Within r²SCAN, Si substituting for Al at the coincidence interface of Al$_{3}$Sc(111) with Ti-terminated TiN(111) (most stable site, one solute atom per 0.87 nm², matched at 1:4 surface cells, rotated by 0°, TiN strained by -3.4% and -3.4%) (remark: an idealized interface, with no sites tried inside the TiN) is found to have a distance from the Si solute to the nearest Ti atom of 2.71 Å, a distance from the Si solute to the nearest Al atom of 2.76 Å, a distance from the Si solute to the nearest Sc atom of 2.84 Å, a distance from the Si solute to the nearest N atom of 3.71 Å and a Voronoi atomic volume of segregated Si of 16.8 Å3.